Computed values

the equilibrium [GaCl3(H2O)](aq) + Cl⁻(aq) ⇌ [GaCl4]⁻(aq) + H2O was studied in PBE0-D3(BJ)/SMD//B3LYP-D4 with 12 explicit outer waters (remark: the same calculation in ωB97M-V/SMD missed its lab check; the method's mean absolute error on like measurements is 2.2 log units), where its lg K for complex formation at 25 °C equals -4.1. [Pb(H2O)6]²⁺ + C2O4²⁻ = [Pb(C2O4)(H2O)3] + 3 H2O (aqueous) (ligand, in any protonation state: oxalate) was studied in PBE0-D3(BJ)/SMD//B3LYP-D4 with 12 explicit outer waters (remark: the same calculation in ωB97M-V/SMD missed its lab check; the method's mean absolute error on like measurements is 2.2 log units), where its lg K for complex formation at 25 °C equals 7.9. the aqueous equilibrium [In(H2O)6]³⁺ + CN⁻ ⇌ [In(CN)(H2O)6]²⁺ (ligand, in any protonation state: cyanide) was studied in r2SCAN-D4/SMD//B3LYP-D4 with 12 explicit outer waters (remark: the same calculation in ωB97M-V/SMD missed its lab check; the method's mean absolute error on like measurements is 1.9 log units), where its lg K for complex formation at 25 °C equals 4.9. the aqueous equilibrium [Ru(H2O)6]³⁺ + C6H5O7³⁻ ⇌ [Ru(C6H5O7)(H2O)3] + 3 H2O (ligand, in any protonation state: citrate) was studied in r2SCAN-D4/SMD//B3LYP-D4 with no outer waters (remark: the same calculation in ωB97M-V/SMD missed its lab check; the method's mean absolute error on like measurements is 8.8 log units), where its lg K for complex formation at 25 °C equals 45.3. Within ωB97M-V/SMD//B3LYP-D4 with no outer waters, the aqueous equilibrium [Al(H2O)6]³⁺ + C2H4O7P2⁴⁻ ⇌ [Al(C2H5O7P2)(OH)(H2O)3]⁻ + 2 H2O (ligand, in any protonation state: 1-hydroxyethane-1,1-diphosphonate) (remark: this method missed its lab check; the method's mean absolute error on like measurements is 8.1 log units) is found to have a lg K for complex formation at 25 °C of 49.0 and a standard-state reaction Gibbs free energy (25 °C) of -280.0 kJ mol⁻¹. Within ωB97M-V/C-PCM//B3LYP-D4 with no outer waters, [Ga(H2O)6]³⁺(aq) + NO2⁻(aq) ⇌ [Ga(NO2)(H2O)5]²⁺(aq) + H2O (ligand, in any protonation state: nitrite) (remark: the same calculation in ωB97M-V/SMD missed its lab check) is found to have a lg K for complex formation at 25 °C of 13.0. Within ωB97M-V/C-PCM//B3LYP-D4 with no outer waters, the equilibrium [MoCl5(H2O)](aq) + Cl⁻(aq) ⇌ [MoCl6]⁻(aq) + H2O (remark: the same calculation in ωB97M-V/SMD missed its lab check) is found to have a lg K for complex formation at 25 °C of 7.7. Within PBE0-D3(BJ)/SMD//B3LYP-D4 with 12 explicit outer waters, the aqueous-phase ligand exchange [Co(H2O)6]²⁺ + C6H4N3⁻ → [Co(C6H4N3)(H2O)5]⁺ + H2O (ligand, in any protonation state: benzotriazole) (remark: the same calculation in ωB97M-V/SMD missed its lab check; the method's mean absolute error on like measurements is 2.2 log units) is found to have a lg K for complex formation at 25 °C of 4.9. Within ωB97M-V/C-PCM//B3LYP-D4 with no outer waters, the replacement of H2O by Cl⁻ in aqueous [CoCl5(H2O)]²⁻ to form [CoCl6]³⁻ (remark: the same calculation in ωB97M-V/SMD missed its lab check; a closed shell was kept, though an open one is lower; a species may have a lower form) is found to have a lg K for complex formation at 25 °C of -4.2. Within r2SCAN-D4/SMD//B3LYP-D4 with no outer waters, the aqueous equilibrium [Cu(H2O)6]²⁺ + C3H10N2 ⇌ [Cu(C3H10N2)(H2O)3]²⁺ + 3 H2O (ligand, in any protonation state: 1,3-diaminopropane) (remark: the same calculation in ωB97M-V/SMD missed its lab check; the method's mean absolute error on like measurements is 8.8 log units; a structure keeps a stray imaginary mode) is found to have a lg K for complex formation at 25 °C of 20.2. complex formation in water (C2H4NO2⁻ + [Bi(H2O)8]³⁺ ⇌ [Bi(C2H5NO2)(OH)(H2O)3]²⁺ + 4 H2O) (ligand, in any protonation state: glycinate) was studied in ωB97M-V/SMD//B3LYP-D4 with 12 explicit outer waters plus a DLPNO-CCSD(T) correction found without them (remark: the same calculation in ωB97M-V/SMD missed its lab check; the method's mean absolute error on like measurements is 2.3 log units), where its lg K for complex formation at 25 °C equals 13.1. the reaction of [Mg(H2O)6]²⁺ with C4H4O6²⁻ in water to give [Mg(C4H4O6)(H2O)5] and H2O (ligand, in any protonation state: L-tartrate) was studied in r2SCAN-D4/SMD//B3LYP-D4 with no outer waters (remark: the same calculation in ωB97M-V/SMD missed its lab check; the method's mean absolute error on like measurements is 8.8 log units), where its lg K for complex formation at 25 °C equals 8.1. the aqueous-phase ligand exchange equilibrium [Au(NH3)2(H2O)2]³⁺ + NH3 ⇄ [Au(NH3)3(H2O)]³⁺ + H2O was studied in ωB97M-V/SMD//B3LYP-D4 with 12 explicit outer waters (remark: this method missed its lab check; the method's mean absolute error on like measurements is 1.8 log units; a structure keeps a stray imaginary mode), where its lg K for complex formation at 25 °C equals 13.2 and its standard-state reaction Gibbs free energy (25 °C) equals -75.1 kJ mol⁻¹. Within PBE0-D3(BJ)/SMD//B3LYP-D4 with no outer waters, the reaction [In(H2O)6]³⁺ + Cl⁻ ⇌ [InCl(H2O)5]²⁺ + H2O in aqueous solution (remark: the same calculation in ωB97M-V/SMD missed its lab check; the method's mean absolute error on like measurements is 8.8 log units) is found to have a lg K for complex formation at 25 °C of 14.8. [Ga(H2O)6]³⁺(aq) + H2NSO3⁻(aq) ⇌ [Ga(H2NSO3)(H2O)5]²⁺(aq) + H2O (ligand, in any protonation state: sulfamate) was studied in PBE0-D3(BJ)/SMD//B3LYP-D4 with no outer waters (remark: the same calculation in ωB97M-V/SMD missed its lab check; the method's mean absolute error on like measurements is 8.8 log units), where its lg K for complex formation at 25 °C equals 5.1. Within r2SCAN-D4/SMD//B3LYP-D4 with no outer waters, the aqueous-phase ligand exchange [Cu(H2O)4]⁺ + C5H7O2⁻ → [Cu(C5H7O2)(H2O)] + 3 H2O (ligand, in any protonation state: acetylacetonate) (remark: the same calculation in ωB97M-V/SMD missed its lab check; the method's mean absolute error on like measurements is 8.8 log units) is found to have a lg K for complex formation at 25 °C of 12.6.